[r²SCAN] Cd2SSe(11-20) [No. 156], 4.2-Å-thick slab: surface energy γ = 0.32 J/m2